r2SCAN+rVV10 gives the reaction Ge-O + H2 → Ge-H + H-O of one molecule with one Ge-O bond in a-GeO₂ (product of attack on a representative 1.75 Å Ge–O bond, attacked Ge initially coordinated by 4 O, leaving O by 2 Ge at 132° to that bond) (remark: a learned potential made the glass; reducing the cations instead may be far more favourable) a Bader charge of the attacked Ge of 2.22 e, a Bader charge of the leaving O of -1.31 e, a Bader charge of the molecule's attacking H of -0.27 e and a Bader charge of the transferred H of 0.68 e.